First-principles data

CoHf4Zr (space group P4/mmm, #123), -1.2% uniaxial strain along [001] / PBEsol+DMFT / largest persistent d-electron local moment in the paramagnet 0.399 μ_B / highest instantaneous on-site magnetic moment of the d electrons 1.470 μ_B / effective mass enhancement 1.175
PbZrBaO5 (space group C2/c, #15), -1% biaxial strain in the (100) plane / DFT-r2SCAN / V/N 16.5 A^3/atom
ZnSb2 (space group P-3m1, #164) / DFT-PBEsol / density of states within about 0.2 eV of the Fermi energy 0.423 states/eV per atom / mean magnitude of the group velocity on the Fermi surface 8.794 10⁵ m/s
CdZnTe2 (space group R3m), -3% biaxial strain in the (0001) plane, other dimensions held / DFT-PBEsol / E_strain 20.03 meV per atom / average in-plane normal stress (+ tensile, − compressive) -3.586 GPa
MnFe2Pt2Ni5 (space group P4/mmm) / DFT-r2SCAN / ΔE_f -0.11 eV per atom
K2Li3Br5 (space group C2/m) / DFT-r2SCAN / V/N 27.1 A^3/atom
MoWO6, sheet / HSE12s / theoretical minimum direct band gap 4.030 eV / directionally averaged hole effective mass (harmonic mean) 1.068 m0
Mg3Hg2Te5 (space group R3m, #160) / DFT-r2SCAN / V/N 34.4 A^3/atom